Calculated properties

Calculations on L12 LaSn3 (Pm-3m) with PBE+SOC yield a calculated band gap of 0.0 eV. Measurements on it find a band gap of 0 eV (a metal, no gap). With HSE06@PBE, we obtain for K2SeBr6 (Fm-3m) ((001)-plane biaxial strain: +1.5%) a calculated band gap of 2.4 eV.